Simulation summary

DFT-r2SCAN run on TiCu₂SeTe₂ (Cmc2₁), uniaxially strained by -1.5% along [010] finished: volume = 21.4 Å³/atom
DFT-r2SCAN run on Sr6SnSiNF (F-43m) finished: volume = 27.5 Å³/atom
vdW-DF-C09 run on RuPt intermetallic (P4/mmm) finished: volume = 14.2 Å³/atom
HISS run on TiV₂Mn intermetallic (Fm3̄m) finished: volume = 12.7 Å³/atom